Computed values

HSE06 on r2SCAN geometries run on a-InGaZnO₄ obtained at a quenching rate of 270 K ps⁻¹, H on metal at an O vacancy holding one H (charge +1) (remark: such values missed their lab check, which had only other elements; a learned potential made the glass; some sites include a lasting rearrangement of the glass) finished: size of the quadrupole coupling C_Q of ²H (mean over the 5 sites where it's bonded to 1 In and 1 Ga) = 0.064 MHz, size of the quadrupole coupling C_Q of ²H (mean over the 3 sites where it's bonded to 1 In and 1 Zn) = 0.065 MHz